DFT results

ordered In0.5Ga0.5P [R-3m, no. 166], Cd replacing In (Cd_In), sublattice concentration 1/8 by HSE06 (remark: doubtful) → total magnetic moment per cell 0.000 μB, maximum site-projected spin moment 0.000 μB
Ga6P5Sb [P3m1], neutral Ga vacancy (site 5 of 6), 48-atom cell by r²SCAN+rVV10 (remark: doubtful: the moment doesn't fit the electron count, so bands are partly filled on this k-mesh) → total magnetic moment per cell 0.556 μB, maximum site-projected spin moment 0.048 μB
ScIn3GaN5 [R3m], neutral In vacancy (site 2 of 3), 30-atom cell by PBEsol → total magnetic moment per cell 3 μB, maximum site-projected spin moment 0.606 μB
ordered InP0.75As0.25 [P3m1, no. 156], Ge replacing In (Ge_In) (site 4 of 8), sublattice concentration 1/24 by r²SCAN+D3(BJ)-ATM (remark: doubtful) → total magnetic moment per cell 0.369 μB, maximum site-projected spin moment 0.050 μB
21R-silicon carbide, Mn replacing Si (Mn_Si) (site 1 of 7), 14.3% Mn-doped by mBEEF → total magnetic moment per cell 2.951 μB, maximum site-projected spin moment 3.042 μB
MgO2 [Pa-3], B substituting for O, 12.5% B by r2SCAN → total magnetic moment per cell 1 μB, maximum site-projected spin moment 0.133 μB
TiIrCoSi (titanium iridium cobalt silicide) [F-43m, no. 216], Mg replacing Ti (Mg_Ti), 25% Mg-doped by r2SCAN (remark: not the ground state) → total magnetic moment per cell 6 μB, maximum site-projected spin moment 1.444 μB
PbFCl-type calcium hydride chloride [P4/nmm, no. 129], neutral vacant Cl site (Va_Cl), calculated in a cell of 48 atoms by r²SCAN+D4 → total magnetic moment per cell 1 μB, maximum site-projected spin moment 0.030 μB